Computed values

Compound, Symmetry, System, Functional, Remark, "Br vibrational energy ħω (lowest of three modes, frozen host lattice) [meV]", ħω_2 of Br in the frozen host (ω1 ≤ ω2 ≤ ω3) [meV], Highest vibrational mode energy ħω of Br (host atoms fixed) [meV]
Ni2Si, Pnma, "interstitial Br, another low site, Br takes a site of Si and pushes that atom out, Br next to 10 Ni and 1 Si, one Si atom moved from its own site to a site of Ni, host Ni displaced off the lattice sites, 0.19 Å from the nearest ideal Si site", r2SCAN meta-GGA, -, 17, 19, 24
Ni3Al (trinickel aluminide), Pm-3m, "bromine trapped by the nickel vacancy, Br next to 8 Ni and 4 Al", r2SCAN meta-GGA, "run without spin, though r2SCAN would give the crystal moments", 11, 18, 18